First-principles data

## orthorhombic Sn₃Ge₅C₂ [Imm2, no. 44]
r2SCAN results
near-Fermi-level density of states (DOS, window half-width ≈ 0.4 eV): 0.175 states/eV per atom

## rhombohedral SnGe₄Si₉ [R3m, no. 160], neutral interstitial H, 42 atoms per supercell
HSE06 results
near-Fermi-level density of states (DOS, window half-width ≈ 0.4 eV): 0.075 states/eV per atom